DFT results

When Ti3OsB4 (No. 38) is calculated with DFT-PBEsol, the ΔEf is -0.8 eV/atom.
We ran DFT-r2SCAN on Sc2V3Si4 (P21/c) and found that its ΔEf is -0.8 eV/atom.
When KNbO2(SeO4)·H2O (No. 14) is calculated with DFT-HSE06, the ΔEf is -1.5 eV/atom.
When β-Zr2O(PO4)2 is calculated with r2SCAN+rVV10, the ΔEf is -3.1 eV/atom.
When In3GeO6 (No. 36) is calculated with DFT-r2SCAN, the ΔEf is -1.7 eV/atom.
We ran r2SCAN+rVV10 on PbBiO2I (I4mm) and found that its ΔEf is -1.2 eV/atom.
We ran r2SCAN+U on RbK2GdV2O8 (No. 164) and found that its ΔEf is -2.7 eV/atom.
When MgHgZn2O4 (No. 121) is calculated with DFT-r2SCAN, the ΔEf is -1.6 eV/atom.
We ran DFT-r2SCAN on Mg2CdZn2S5 (I-4m2) and found that its ΔEf is -1.2 eV/atom.
When Cd(NH2)I (Pnma) is calculated with r2SCAN+D4, the ΔEf is -0.4 eV/atom.
We ran r2SCAN+rVV10 on ZrPd2 (No. 71) and found that its ΔEf is -0.8 eV/atom.
We ran DFT-r2SCAN on HfZrTc2 (No. 225) and found that its ΔEf is -0.5 eV/atom.